First-principles data

Q: What does r2SCAN+D3(BJ)-ATM give for the neutral C vacancy (V$_{\mathrm{C}}$) in Nb$_{4}$ZnSnC$_{2}$ [P-6m2, hexagonal] (simulation box of 32 atoms)?
A: The mean density of states in a window of roughly ±0.4 eV centred on E$_{F}$ is 0.543 states/eV per atom.

Task: estimate the optPBE-vdW result for Mg substituting for Ag (site 1 of 2) in Ag3BiSe4 [I-42m] (1 in 12).
Answer: mean density of states in a window of roughly ±0.4 eV centred on E$_{F}$ 0.567 states/eV per atom

Task: estimate the OFR2 result for a neutral Ni vacancy in NbNi2Sn [Fm-3m] (32-atom cell).
Answer: mean density of states in a window of roughly ±0.4 eV centred on E$_{F}$ 0.673 states/eV per atom

Task: estimate the r²SCAN result for a neutral Cu-on-Ag antisite in YAgCuIn [F-43m] (32-atom cell).
Answer: mean density of states in a window of roughly ±0.4 eV centred on E$_{F}$ 0.347 states/eV per atom